First-principles data

When Bi2 S4 Sr3 Te2 (R-3m) is calculated with r2SCAN+rVV10, the bulk modulus is 38 GPa.
When the (101) surface of Ga5 La1 Ni2 (Immm) (no spin) is calculated with r2SCAN, the work function is 4.67 eV.